HSE06 run on cubic diamond (carbon), Br(C), charge +1 (remark: from a small supercell, whose images affect the defect strongly; the force constants are rough) finished: on-site spring constant k_min of bromine in the most compliant direction = 32.3 eV/Å², middle eigenvalue of the on-site force-constant matrix of Br = 42.5 eV/Å², on-site IFC of Br (stiffest axis) = 42.5 eV/Å²
r2SCAN run on GaAs, Br-for-As substitution, charge state +2 finished: isotropic on-site force constant of Br = 2.7 eV/Å²